First-principles data

## tetragonal Ni2Ge (P4/nmm)
LDA (VWN) results
density of states N(E) averaged over approximately EF ± 0.2 eV: 0.266 states/eV per atom

## rhombohedral ordered Cd0.6Mg0.4Te (R3m), +0.8% biaxial strain in the (0001) plane
r2SCAN results
cell parameter a: 4.649 Å
lattice constant c: 56.04 Å
mass density: 4.862 g/cm^3
average nearest-neighbor distance: 2.822 Å
shortest Te–X distance (X in the first shell): 2.796 Å
maximum first-shell bond length around tellurium: 2.848 Å

## tetragonal Nb2VSi2 (P4/mbm)
PET-OMat-S (machine-learned potential) results
bulk modulus: 188 GPa

## cubic K3SbO4 (P-43n), -4.5% biaxial strain in the (001) plane
r2SCAN results
elastic strain energy: 23.69 meV/atom
average of the two in-plane principal stresses (tension taken as positive): -4.239 GPa

## tetragonal Co4AgRu5 (P4/mmm), +2% uniaxial strain along [100], other dimensions held
PBEsol results
density of states N(E) averaged over approximately EF ± 0.2 eV: 1.251 states/eV per atom
spin polarization near EF: -10.68 %
highest spin magnetic moment among all atomic sites: 0.954 μB
elastic strain energy: 6.464 meV/atom
uniaxial stress σ (positive in tension): 8.232 GPa

## Pd3GeSe5 (R3)
HSE06 results
computed electronic band gap: 0.00 eV

## trigonal CuAl5 (P-3m1)
MS0 results
volume: 15.3 Å³ per atom

## tetragonal Ag4Cu3Al (I4/mmm)
r2SCAN results
cell parameter a: 3.956 Å
lattice constant c: 15.11 Å
mass density: 9.113 g/cm^3
average nearest-neighbor distance: 2.718 Å
shortest Ag–X distance (X in the first shell): 2.706 Å
maximum first-shell bond length around silver: 2.798 Å